First-principles data

Q: What does rVV10 give for C2H6N10S2 in P-1 (remark: without LO-TO splitting)?
A: The top zone-centre optical mode is 2910 cm⁻¹.

Task: estimate the HSE06 result for La2SnO2 in I4/mmm (remark: without LO-TO splitting).
Answer: top zone-centre optical mode 459 cm⁻¹

Q: What does PET-MAD-S 1.6 (machine-learned potential) give for Cs2TiF2I4 in C2/m (remark: without LO-TO splitting)?
A: The top zone-centre optical mode is 657 cm⁻¹.

Q: What does PET-OMat-S (machine-learned potential) give for Ru5NiAl6 in Cmmm (remark: without LO-TO splitting)?
A: The top zone-centre optical mode is 349 cm⁻¹.

Q: What does r2SCAN+D3(BJ) give for C22H18O2 in P-1 (under 2 GPa pressure) (remark: without LO-TO splitting)?
A: The top zone-centre optical mode is 3260 cm⁻¹.

Q: What does MACE-MPA-0 (machine-learned potential) give for HfV2C2 in Immm (remark: without LO-TO splitting)?
A: The top zone-centre optical mode is 639 cm⁻¹.

Task: estimate the PET-OMat-S (machine-learned potential) result for Au2Ga in Fm-3m (remark: without LO-TO splitting).
Answer: top zone-centre optical mode 158 cm⁻¹

Task: estimate the SevenNet-l3i5 (machine-learned potential) result for Ga2HfO5 in Cmcm (remark: without LO-TO splitting).
Answer: top zone-centre optical mode 767 cm⁻¹